compound; system; theory; remark; lg(r_net / s⁻¹) per site, competing pathways excluded, T = 150 °C; lg(r_net / s⁻¹) per site, competing pathways excluded, T = 250 °C; lg(r_net / s⁻¹) per site, competing pathways excluded, T = 350 °C; lg(r_net / s⁻¹) per site, competing pathways excluded, T = 450 °C
amorphous WO3 with 4.1 OH per nm² (a model of tungsten's native oxide), carrying the product of O-H* + MoOF4 → O-MoOF3* + HF; reaction MoOF3* + H2 → MoHOF2* + HF, 1.46 nm² cell, gas at 10 Pa; transition-state theory on optB88-vdW//r2SCAN+rVV10; "not checked against measurements; one patch of a glass that a learned potential made; the precursor's own reaction is doubtful"; -14.6; -10.8; -8.3; -6.6